r²SCAN predicts that a pair made of a Sn atom occupying a Ga lattice site and interstitial H in alpha-gallium nitride (total magnetic moment 1 μB for q = +1 and 0 μB for q = 0, metastable configuration at q = +1) (remark: one charge is never the lowest (negative U); this method missed its lab check) has a (1+/0) level relative to the valence band maximum of 0.62 eV and a (1+/0) level's depth below the conduction band minimum of 1.74 eV.